Calculated properties

## intermetallic ZrAuAg in No. 107
MACE-MPA-0 (machine-learned potential) results
remark: doubtful: the cell is unstable against strain in DFT
elastic constant C11: 132.8 GPa
elastic constant C12: 137.5 GPa
elastic constant C13: 107.2 GPa
elastic constant C33: 263.6 GPa
elastic constant C44: 51.66 GPa

## lutetium nitride (LuN2) in No. 225
DFT (r2SCAN) results
remark: doubtful: the cell is unstable against strain in DFT
elastic constant C11: -60.24 GPa
elastic constant C12: 257.1 GPa
elastic constant C44: 44.17 GPa

## CSe2 in P42/mnm, at 4 GPa
rVV10 results
elastic constant C11: 30.01 GPa
elastic constant C12: 32.10 GPa
elastic constant C13: 24.79 GPa
elastic constant C33: 39.60 GPa
elastic constant C44: 9.95 GPa

## Br2 Cl2 Na1 Y1 in No. 160
PET-OMat-S (machine-learned potential) results
elastic constant C11: 35.58 GPa
elastic constant C12: 27.31 GPa
elastic constant C13: 16.63 GPa
elastic constant C33: 27.41 GPa
elastic constant C44: 9.14 GPa